Computed values

When the H_i–Mn_Ga pair in GaN (charge +1, spin 2, about Cs symmetry, nucleus: Mn with 4 N at 1.89 to 2.43 Å, 1 H at 1.94 Å and 2 Ga at 2.72 Å, part of the defect and with the most spin) is calculated with HSE06 (remark: transition-metal guests' couplings missed their lab check; the orbital term is left out, and may be large), the A_iso(⁵⁵Mn) is 25.2 MHz and the ⁵⁵Mn anisotropic hyperfine coupling b (A∥ = a + 2b) is 21.1 MHz.